1. amorphous SiO2/largely crystalline HfO2 with a layer of In-Na oxide containing 50% In and 50% Na: r2SCAN with HSE06's opening (remark: a learned potential made the glass) calculated slab band-gap energy 4.170 eV
2. amorphous SiO2/largely crystalline HfO2 with an oxide layer of Nb, at 3.6×10¹⁴ cations/cm²: r2SCAN with HSE06's opening (remark: a learned potential made the glass; this method failed its lab check) calculated slab band-gap energy 4.354 eV
3. amorphous SiO2/largely crystalline HfO2 with a layer of Y-Eu oxide containing 75% Y and 25% Eu: r2SCAN with HSE06's opening (remark: a learned potential made the glass; 4f levels left out) calculated slab band-gap energy 5.023 eV
4. SiO2(amorphous)/HfO2(largely crystalline) with a layer of EuO_x containing 3.6×10¹⁴ cations/cm²: r2SCAN with HSE06's opening (remark: a learned potential made the glass; this method failed its lab check; 4f levels left out) calculated slab band-gap energy 5.070 eV
5. amorphous SiO2/largely crystalline HfO2 with a layer of Lu-Ho oxide containing 75% Lu and 25% Ho: r2SCAN with HSE06's opening (remark: a learned potential made the glass; 4f levels left out) calculated slab band-gap energy 4.920 eV
6. amorphous SiO2/largely crystalline HfO2 with a layer of Pm-Pb oxide containing 75% Pm and 25% Pb: r2SCAN with HSE06's opening (remark: a learned potential made the glass; 4f levels left out) calculated slab band-gap energy 4.545 eV
7. amorphous SiO2/largely crystalline HfO2 with an oxide layer of 75% Th and 25% Mo: r2SCAN with HSE06's opening (remark: a learned potential made the glass) calculated slab band-gap energy 3.650 eV
8. amorphous SiO2/largely crystalline HfO2 with a layer of Ho-Ti oxide containing 75% Ho and 25% Ti: r2SCAN with HSE06's opening (remark: a learned potential made the glass; 4f levels left out) calculated slab band-gap energy 4.509 eV
9. amorphous SiO2/largely crystalline HfO2 with a layer of Th-B oxide containing 75% Th and 25% B: r2SCAN with HSE06's opening (remark: a learned potential made the glass) calculated slab band-gap energy 5.113 eV
10. SiO2(amorphous)/HfO2(largely crystalline) with a layer of NdO_x containing 3.6×10¹⁴ cations/cm²: r2SCAN with HSE06's opening (remark: a learned potential made the glass; this method failed its lab check; 4f levels left out) calculated slab band-gap energy 4.967 eV
11. amorphous SiO2/largely crystalline HfO2 with a layer of Tb-Tm oxide containing 50% Tb and 50% Tm: r2SCAN with HSE06's opening (remark: a learned potential made the glass; 4f levels left out) calculated slab band-gap energy 4.960 eV
12. amorphous SiO2/largely crystalline HfO2 with an oxide layer of 50% Bi and 50% Zr: r2SCAN with HSE06's opening (remark: a learned potential made the glass) calculated slab band-gap energy 4.440 eV
13. amorphous SiO2/largely crystalline HfO2 with a layer of Ti-W oxide containing 75% Ti and 25% W: r2SCAN with HSE06's opening (remark: a learned potential made the glass) calculated slab band-gap energy 3.989 eV
14. amorphous SiO2/largely crystalline HfO2 with a layer of Ge-In oxide containing 75% Ge and 25% In: r2SCAN with HSE06's opening (remark: a learned potential made the glass) calculated slab band-gap energy 4.482 eV
15. amorphous SiO2/largely crystalline HfO2 with a layer of B-P oxide containing 75% B and 25% P: r2SCAN with HSE06's opening (remark: a learned potential made the glass) calculated slab band-gap energy 4.945 eV
16. amorphous SiO2/largely crystalline HfO2 with an oxide layer of 50% Al and 50% Po: r2SCAN with HSE06's opening (remark: a learned potential made the glass) calculated slab band-gap energy 3.833 eV
17. amorphous SiO2/largely crystalline HfO2 with an oxide layer of 75% Na and 25% Li: r2SCAN with HSE06's opening (remark: a learned potential made the glass) calculated slab band-gap energy 4.601 eV
18. amorphous SiO2/largely crystalline HfO2 with an oxide layer of 50% Ac and 50% Sn: r2SCAN with HSE06's opening (remark: a learned potential made the glass) calculated slab band-gap energy 3.483 eV
19. amorphous SiO2/largely crystalline HfO2 with a layer of Mg-B oxide containing 75% Mg and 25% B: r2SCAN with HSE06's opening (remark: a learned potential made the glass) calculated slab band-gap energy 4.902 eV
20. amorphous SiO2/largely crystalline HfO2 with an oxide layer of Li: r2SCAN with HSE06's opening (remark: a learned potential made the glass) calculated slab band-gap energy 4.981 eV
21. amorphous SiO2/largely crystalline HfO2 with a layer of Pa-Nb oxide containing 75% Pa and 25% Nb: r2SCAN with HSE06's opening (remark: a learned potential made the glass) calculated slab band-gap energy 4.150 eV
22. amorphous SiO2/largely crystalline HfO2 with a layer of Gd-In oxide containing 75% Gd and 25% In: r2SCAN with HSE06's opening (remark: a learned potential made the glass; 4f levels left out) calculated slab band-gap energy 4.587 eV
23. amorphous SiO2/largely crystalline HfO2 with an oxide layer of 75% Nb and 25% Sn: r2SCAN with HSE06's opening (remark: a learned potential made the glass) calculated slab band-gap energy 4.003 eV
24. amorphous SiO2/largely crystalline HfO2 with an oxide layer of 50% Po and 50% Th: r2SCAN with HSE06's opening (remark: a learned potential made the glass) calculated slab band-gap energy 3.913 eV